Simulation summary

Task: estimate the HSE06-D3(BJ)//r2SCAN+rVV10 result for the reaction O-H* + GeCl4 → O-GeCl3* + HCl on amorphous SiO₂ with 4.1×10¹⁴ OH/cm² (slab cell with a surface area of 1.45 nm²) (remark: not checked against measurements; one patch of a glass that a learned potential made; the slab has a lower form).
Answer: reaction energy (from the separated reactants to the adsorbed products) -0.25 eV, reaction energy (from the separated reactants to the separated products) 0.11 eV and desorption energy of the gaseous product 0.36 eV

Task: estimate the r2SCAN+rVV10//rev-vdW-DF2 result for the reaction BF2* → BF* + F* on Mo(321) precovered with 23.4 B per nm² (1.11 nm² cell) (remark: not checked against measurements; the surface itself rearranges; the layer rearranges into a lower form than its reference; the layer has a lower arrangement that the search missed).
Answer: reaction energy (each species adsorbed separately) 0.21 eV

Q: What does r2SCAN+rVV10//rev-vdW-DF2 give for the reaction star-C4* → CCC* + C* on Ni-terminated δ-Ni2Si(100) (axes b < a < c) (star-C4: three bare carbon atoms around a fourth) (remark: not checked against measurements; the surface itself rearranges)?
A: The reaction energy (each species adsorbed separately) is -0.28 eV.

Task: estimate the PBE0-D3(BJ) on r2SCAN+rVV10 geometries result for the reaction Si-C + NH3 → Si-NH2 + H-C of one molecule with one Si-C bond in hydrogenated amorphous silicon carbonitride (SiCN:H) with 39% H (modelled as Si36N22C28H54) (at one 1.9 Å bond picked as typical, with the attacked Si bonded to 1 N and 3 C, and the leaving C to 1 H and 3 Si at angles of 104°, 110° and 121° to the bond) (remark: the same calculation in r2SCAN+rVV10 missed its lab check on reaction energies; the glass is a bond-switching model).
Answer: reaction energy (from the free gas and the empty glass, negative if favourable) 1.70 eV